formula & system & theory & remark & isotropic ¹⁷O hyperfine coupling [MHz] & principal ¹⁷O hyperfine value (smallest in size) [MHz] & principal ¹⁷O hyperfine value (middle in size) [MHz] & principal ¹⁷O hyperfine value (largest in size) [MHz] \\
\hline
amorphous InGaZnO4 of low density (4.75 g/cm³) & O atom (neighbours Ga at 1.82 Å (which has 3 O), Zn at 1.96 Å (4 O), In at 2.06 Å (4 O); 2.75 Å from the defect) at an O vacancy holding one H (charge 0; as H on metal; the missing O was bonded to 2 In and 1 Ga; nearest metals Ga at 1.8 Å, In at 2.2 Å, In at 2.4 Å, Ga at 3.3 Å and Zn at 3.3 Å) & LAK on r²SCAN geometries & not checked against measurements; a learned potential made the glass; it may ionize in a larger cell; this form is never the stable one in HSE06 & -65.4 & -59.2 & -59.7 & -77.3 \\